Calculated properties

Hg2SeTe4Zn3 (010) in Imm2, orthorhombic, 8.7 Å thick layer by PBE+D3 → ionization potential 4.90 eV
alpha-BiFeO3, bismuth-site tin (SnBi), 1 of 6 replaced by PBEsol+U → computed HOMO-LUMO gap 0.287 eV